According to r2SCAN meta-GGA, Ni2ZnGa2 [P-3m1] has a volume of 13.5 Å³/atom.
According to r2SCAN meta-GGA, Ti₂Zn₅Al [Pbam, no. 55] has a field gradient Vzz (Ti) of 0.28 ×10²¹ V/m², a field gradient's asymmetry (Ti) of 0.21, a quadrupole coupling size (Ti) of 1.65 MHz, a highest NQR line (Ti) of 0.351 MHz, a field gradient Vzz (Al) of 2.85 ×10²¹ V/m² and a field gradient's asymmetry (Al) of 0.01.
According to r2SCAN meta-GGA, TiNi₃Pt₄ [I4/mmm, no. 139] has a site moments (Ti) of -0.10 μB and a site moments (Pt) of 0.19 μB.
At the r2SCAN meta-GGA level, Mg₂Au₈Ga [Immm, no. 71] shows a resistivity times mean free path along worst axis of 17.9 ×10⁻¹⁶ Ω m².